Simulation summary

1. monoclinic MgBiO3 (P21/c), (001) surface, O-terminated, with O and 2 Bi beneath, from the bulk band edges: DFT-r2SCAN ionisation energy 4.86 eV
2. Ca(OH)Cl (P63mc), (11-20) surface, ending in Ca(OH)Cl over Ca(OH)Cl, from the bulk band edges: DFT-HSE06 ionisation energy 7.51 eV